Calculated properties

The reaction O-H* + Si(nPr)Cl3 → O-Si(nPr)Cl2* + HCl (Si(nPr)Cl3 = trichloro(propyl)silane) on amorphous SiO2 with 4.1 OH per 100 Å² of surface (1.45 nm² slab cell, gas phase at 10 Pa) was studied in transition-state theory on optB88-vdW//r²SCAN+rVV10 (remark: not checked against measurements; one patch of a glass that a learned potential made; the slab has a lower form), where its Arrhenius activation energy of desorption of the gaseous product (250 °C) equals 0.46 eV and its log10 of the rate constant of desorption of the gaseous product in s⁻¹ (250 °C) equals 10.7. Within transition-state theory on optB88-vdW//r²SCAN+rVV10, the reaction OH* + Hacac → acac* + H2O (Hacac = acetylacetone (enol)) on β-Si3N4(0001) surface with OH and NH densities of 6.0 and 6.0 nm⁻², respectively (1.50 nm² slab cell, gas phase at 10 Pa) (remark: not checked against measurements; the slab has a lower form) is found to have a Arrhenius activation energy of desorption of the gaseous product (250 °C) of 0.32 eV and a log10 of the rate constant of desorption of the gaseous product in s⁻¹ (250 °C) of 12.7.